Calculated properties

When a Na_Ga center in IGZO in #160 (ordered cell, q = -2, no phonon-electron scattering, n_def = 1e20 cm⁻³, isotropic average) is calculated with PBEsol (partly with r2SCAN force constants) + T-matrix and Boltzmann transport (remark: the same calculation in r2SCAN missed its lab check on dopants that give free carriers; the defect's scattering is probably a little low; the real, disordered material conducts heat much less well), the phonon thermal conductivity kph at room temperature for a Casimir length of 20 nm is 4.86 W/mK, the phonon thermal conductivity kph at room temperature for a Casimir length of 100 nm is 8.28 W/mK and the phonon thermal conductivity kph at room temperature for a Casimir length of 1000 nm is 13.8 W/mK.

We ran HSE06 (partly with r2SCAN force constants) + T-matrix and Boltzmann transport on Ga on C's site in 3C-SiC in F-43m (charge +2, 3 unpaired electrons, no free-carrier scattering, 1e20 defects/cm³) (remark: the same calculation in r2SCAN missed its lab check on dopants that give free carriers; the defect's scattering is probably a little low; leaves out scattering by the defect's spin or reorientation; may not be converged in the phonon mesh; from a small supercell, whose images affect the defect strongly) and found that its LTC at room temperature with the defect modelled solely by changes in interatomic force constants is 272 W/mK.

We ran PBEsol (partly with r2SCAN force constants) + T-matrix and Boltzmann transport on a N_O center in zinc monoxide (charge state -1, free-carrier scattering neglected, defect concentration 1 × 10²⁰ cm⁻³, directionally averaged) (remark: the same calculation in r2SCAN missed its lab check on dopants that give free carriers; the defect's scattering is probably a little low) and found that its LTC at room temperature with the defect modelled solely by changes in interatomic force constants is 43.9 W/mK.

When an Alᵢ center in gallium mononitride (q = +3, n_def = 1 × 10²⁰ cm⁻³, no scattering by free carriers) is calculated with r2SCAN + T-matrix and Boltzmann transport (remark: this method missed its lab check on dopants that give free carriers; the defect's scattering is probably a little low), the in-plane (⊥ c) lattice thermal conductivity at room temperature is 77.3 W/mK and the c-axis lattice thermal conductivity κL at room temperature is 75.4 W/mK.

When a Fe_Ga center in beta-gallium sesquioxide (octahedral Ga site, neutral, 5 unpaired electrons, 1e20 defects/cm³, axes b < c < a) is calculated with r2SCAN + T-matrix and Boltzmann transport (remark: this method missed its lab check; leaves out scattering by the defect's spin or reorientation; the change in the bonds probably reaches beyond the atoms calculated), the κL along a at room temperature is 14.2 W/mK, the lattice contribution to the thermal conductivity along [010] at room temperature is 23.2 W/mK and the lattice thermal conductivity κL along c* at room temperature is 18.4 W/mK.

When a C_Si center in elemental silicon (zero net charge) is calculated with HSE06 (partly with r2SCAN force constants) + T-matrix and Boltzmann transport (remark: the same calculation in r2SCAN missed its lab check), the lattice contribution to the thermal conductivity at room temperature with 1 × 10¹⁷ defects per cm³ is 174 W/mK, the κ_lat(300 K) at a defect concentration of 1×10¹⁸ cm⁻³ is 173 W/mK, the phonon thermal conductivity at room temperature and a defect density of 1 × 10¹⁹ cm⁻³ is 164 W/mK, the lattice thermal conductivity at room temperature for a defect concentration of 1 × 10²⁰ cm⁻³ is 126 W/mK and the κL at room temperature with 1 × 10²¹ defects/cm³ is 70.4 W/mK.

We ran HSE06 (partly with r2SCAN force constants) + T-matrix and Boltzmann transport on a Sn_Al center in aluminium nitride (-1 charge state, excluding phonon scattering by free carriers, isotropic average) (remark: the same calculation in r2SCAN missed its lab check on dopants that give free carriers; the defect's scattering is probably a little low) and found that its lattice contribution to the thermal conductivity at room temperature with 1 × 10¹⁷ defects per cm³ is 336 W/mK, its κ_lat(300 K) at a defect concentration of 1×10¹⁸ cm⁻³ is 315 W/mK, its phonon thermal conductivity at room temperature and a defect density of 1 × 10¹⁹ cm⁻³ is 234 W/mK and its lattice thermal conductivity at room temperature for a defect concentration of 1 × 10²⁰ cm⁻³ is 95.2 W/mK.

When an Y_C center in diamond (carbon) (q = -1, without phonon-carrier scattering) is calculated with PBEsol (partly with r2SCAN force constants) + T-matrix and Boltzmann transport (remark: the same calculation in r2SCAN missed its lab check on dopants that give free carriers; rough, as it's largely extrapolated to long waves; from a small supercell, whose images affect the defect strongly), the κL at room temperature with 1 × 10²¹ defects/cm³ is 73.9 W/mK.

When Zn on Al's site in α-Al2O3 in R-3c (charge -1, no free-carrier scattering, 1e20 defects/cm³, averaged over directions) is calculated with r2SCAN + T-matrix and Boltzmann transport (remark: this method missed its lab check on dopants that give free carriers), the phonon thermal conductivity at room temperature with the defect's mass mismatch but unchanged force constants is 35.0 W/mK.

We ran PBEsol (partly with r2SCAN force constants) + T-matrix and Boltzmann transport on a P_N center in β-trisilicon tetranitride in #176 (P_N at Wyckoff position 6h, q = 0, relaxed off-center, defect concentration 1 × 10²⁰ cm⁻³, orientational average) (remark: the same calculation in r2SCAN missed its lab check; may not be converged in the phonon mesh; this method makes the pure crystal's conductivity far too high) and found that its phonon thermal conductivity at room temperature with the defect's mass mismatch but unchanged force constants is 135 W/mK and its LTC at room temperature with the defect modelled solely by changes in interatomic force constants is 96.5 W/mK.

When a N_As center in aluminium arsenide (zero net charge) is calculated with HSE06 (partly with r2SCAN force constants) + T-matrix and Boltzmann transport (remark: the same calculation in r2SCAN missed its lab check), the lattice contribution to the thermal conductivity at room temperature with 1 × 10¹⁷ defects per cm³ is 99.9 W/mK, the κ_lat(300 K) at a defect concentration of 1×10¹⁸ cm⁻³ is 98.0 W/mK, the phonon thermal conductivity at room temperature and a defect density of 1 × 10¹⁹ cm⁻³ is 84.5 W/mK, the lattice thermal conductivity at room temperature for a defect concentration of 1 × 10²⁰ cm⁻³ is 47.8 W/mK and the κL at room temperature with 1 × 10²¹ defects/cm³ is 18.3 W/mK.

When H on N's site in BN in F-43m (charge +1, 1 unpaired electron, no free-carrier scattering, 1e20 defects/cm³) is calculated with PBEsol (partly with r2SCAN force constants) + T-matrix and Boltzmann transport (remark: the same calculation in r2SCAN missed its lab check on dopants that give free carriers; the defect's scattering is probably a little low; leaves out scattering by the defect's spin or reorientation; from a small supercell, whose images affect the defect strongly), the LTC at room temperature with the defect modelled solely by changes in interatomic force constants is 303 W/mK.